DFT results

## HfZr4C4 (space group I4/m), (001) facet, 9.3 Å thick film
GGA-PBEsol results
workfunction: 3.70 eV

## Ca2Pd6Sb (space group C2/m), (110) facet, 9.7 Å thick film
HSE results
workfunction: 3.24 eV

## Ag2In, (001) film, about 12 Å thick ({0001} on the underlying hexagonal axes), with Sn for the outermost In
BEEF-vdW results
remark: doubtful
workfunction: 4.44 eV

## WPtAu (space group P4/nmm), (100) facet, 6.9 Å thick film
GGA-PBEsol results
workfunction: 4.88 eV

## Hf2MoPtSi2 (space group Pmc21), (110) facet, 10.1 Å thick film
r²SCAN results
workfunction: 4.68 eV

## Nb2W, (001) surface slab, approx. thickness 10 Å, Ta instead of the outermost Nb
r²SCAN results
workfunction: 4.10 eV

## Hf2CN (space group P4/nmm), (110) facet, 11.4 Å thick film
GGA-PBEsol results
workfunction: 2.95 eV

## NbSiSe (space group P4/nmm), 2D sheet, 2 monolayers
HSE06+D3(BJ) results
remark: doubtful
workfunction: 4.58 eV

## TiW2Mn (space group F-43m), (110) surface, 8.6 Å film
BLYP results
workfunction: 3.91 eV

## In2Ga4Te3S3, Sb substituting for Te (next to 3 Ga) in a sheet, 1 in 9
r²SCAN results
remark: doubtful
workfunction: 5.67 eV

## Mg2CoSn (space group P63/mmc), (0001) facet, 8.6 Å thick film
HSE results
workfunction: 3.02 eV

## Zr3Se, (110) film, about 8 Å thick, with Ti for the outermost Zr
GGA-PBEsol results
workfunction: 3.55 eV

## Li2CdTl (space group F-43m), (110) surface, 9.5 Å film
r2SCAN+D4 results
workfunction: 3.96 eV

## YCu4Zn2 (space group I4/mmm), (100) facet, 9.5 Å thick film
r²SCAN results
workfunction: 4.18 eV

## Cu3Sn (space group I4/mmm), (100) surface, 7.7 Å film
HSE results
workfunction: 4.47 eV

## Ag2Cu3, (101) surface slab, approx. thickness 8 Å, Ir instead of the outermost Ag
SG4 results
workfunction: 4.77 eV